Calculations on O<sub>6</sub>Pb<sub>2</sub>TaY (space group No. 38) with PW91 yield a mean atomic volume of 16 A^3/atom.